First-principles data

Calculations on YPdGa (space group Pnma) with r2SCAN yield a compression modulus of 103 GPa.

Calculations on Hf2Zr6N (space group P-3m1) with r2SCAN yield a compression modulus of 112 GPa.

Calculations on ScNi3Cu2 (space group Cmmm) with r2SCAN yield a compression modulus of 161 GPa.

With r2SCAN, we obtain for Ag3Hg (space group Amm2) a compression modulus of 92 GPa.

Calculations on Zr5Ge4 (space group P63/mcm) with LDA yield a compression modulus of 141 GPa.

Calculations on NaMn7Ir6As (space group P4/nmm) with r2SCAN yield a compression modulus of 123 GPa.

Calculations on Sc2Ti3Ge3 (space group P6_3/mcm) with r2SCAN yield a compression modulus of 114 GPa.

Calculations on In2GaN3 (space group Cc) with r2SCAN yield a compression modulus of 156 GPa.

Calculations on Co16MoO4(TeO6)4(TeO3)3 (space group P1) with r2SCAN+U+rVV10 yield a compression modulus of 63 GPa.

With r2SCAN, we obtain for Hf3IrPtCuInSnSb (space group P3m1) a compression modulus of 142 GPa.

With PBEsol, we obtain for Ti3WC4 (space group P6_3/mmc) a compression modulus of 302 GPa.

Calculations on Tl2Ba5Mn5(SO4)12 (space group P2) with r2SCAN+U yield a compression modulus of 32 GPa.

With r2SCAN, we obtain for Gd3Lu4ScH8O8 (space group P-4m2) a compression modulus of 139 GPa.

With r2SCAN, we obtain for ScPtP (space group F-43m) a compression modulus of 139 GPa.

With r2SCAN+rVV10, we obtain for Zn3Ga2Al4Se12 (space group C2) a compression modulus of 47 GPa.

Calculations on NiSc6S6 (space group R-3) with r2SCAN yield a compression modulus of 75 GPa.